Mg3CdTe8 (R-3) by HSEsol → cell volume per atom 28.8 Å³/atom
DyFeB4 (Cmmm), double counting: fixed, bands: r2scan, kelvin: 600, wavelength: 5000 by r2SCAN+DMFT at 600 K with a fixed double counting (remark: 4f levels left out) → energy gap of the paramagnetic phase in the DMFT optical-response calculation 0.0 eV, R(5000 nm) from DMFT 84 %, α_DMFT(λ = 5000 nm) 25.1 per μm, DMFT optical spectral weight below 0.5 eV relative to band theory 95 %, flat-surface solar absorptivity calculated by DMFT 53 %, visible light transmittance of a 10 nm metal film (DMFT) 30 %
Pb5Bi4Sn2Te13 (P-1) by r²SCAN → cell volume per atom 36.0 Å³/atom
CsNiO2 (Cmce) by r2SCAN+U → ρ 4.54 g/cm^3, energy above the convex hull of competing phases 50 meV atom⁻¹
YPb3 (Pm-3m), spin-orbit: if heavy by Eliashberg theory (on r2SCAN's linear response, with PBEsol's spin-orbit correction) → superconducting T_c within the isotropic approximation to Eliashberg theory 5.9 K, r2SCAN superconducting critical temperature from the anisotropic Eliashberg equations with any spin–orbit coupling (SOC) correction applied 6.0 K, electron-phonon coupling constant λ 1.24, r2SCAN logarithmically averaged phonon energy ħω_log, with the spin-orbit coupling correction if any 6.0 meV, γ (r2SCAN, with SOC correction if any) 15.05 mJ/(mol K²), intrinsic London penetration depth from r²SCAN, with any correction for spin-orbit coupling 56 nm; vs observed: superconducting temperature = 4.72 K (L1_2)
ZrTi3O8 (P2/c) by HSE06 → calculated smallest valence-to-conduction band separation at the same k-point 4.09 eV, calculated band gap including spin-orbit coupling 4.04 eV, ρ 4.18 g/cm^3, energy above the convex hull of competing phases 25 meV atom⁻¹
CuZn3C2 (P3m1) by r²SCAN → formation energy per atom 0.06 eV per atom
Mo3AlC (Cmcm) by r²SCAN → shear modulus of elasticity 100 GPa, Young modulus 261 GPa
Be2PtS3 (P-4m2) by HSE06 → formation energy per atom -0.99 eV per atom
MgNb2O4 (Pnnm) by r2SCAN+U → calculated VBM–CBM gap 1.67 eV
PSe2 (P-3m1) by optB86b-vdW → ρ 4.88 g/cm^3, electronic density of states at the Fermi level N(E_F) 0.42 per eV per atom
Tl2Pb3O4 (C2/c), temperature: 300 by Boltzmann equation in r2SCAN → r2SCAN direction-averaged lattice thermal conductivity κ_L at 300 K 0.88 W/m-K, r2SCAN BTE phonon thermal conductivity κ_ph in the direction of poorest heat conduction at 300 K 0.50 W/m-K, ratio of κ_L in the most conductive direction to that in the least conductive at 300 K (Boltzmann transport, r²SCAN) 2.52, r2SCAN Boltzmann-equation mean phonon linewidth relative to frequency at 300 K 6.13 %, ratio of coherence conductivity κ_c to total lattice thermal conductivity κ_L at 300 K (BTE with the r2SCAN functional) 27.41 %
Rb2PdTe (Cmcm) by HSE06 → calculated smallest valence-to-conduction band separation at the same k-point 1.82 eV, calculated band gap including spin-orbit coupling 1.67 eV, ρ 4.72 g/cm^3, energy above the convex hull of competing phases 14 meV atom⁻¹
CuAu-ordered GaAlN2 (P-4m2) by HSE06 → calculated VBM–CBM gap 4.18 eV
sulvanite-type copper vanadium telluride, temperature: 600, bands: hse06, carriers: electrons, doping: 19 by AMSET without the carriers' screening of phonons (r2SCAN's bands fitted to HSE06's, with spin-orbit coupling) → AMSET-calculated electron mobility μ_e at 600 K 30 cm2/V·s, μ_e (AMSET, 600 K, second-best axis) 30 cm2/V·s, ratio of POP to total scattering rate for electrons in the pristine crystal at T = 600 K 90 %, 1/τ_POP (electrons, pure crystal, 600 K) 40.9 per ps, μ_e (n = 10¹⁹ cm⁻³, 600 K, AMSET) 20 cm2/V·s, AMSET n-type conductivity at 600 K for n = 10¹⁹ cm⁻³ 33 S/cm
InTi3N2 (P63/mmc) by phonons alone in r2SCAN, at 300 K → r2SCAN electron mean free path at 300 K, including any spin-orbit correction 2.7 nm, resistivity due to electron-phonon scattering at 300 K 76.73 uOhm cm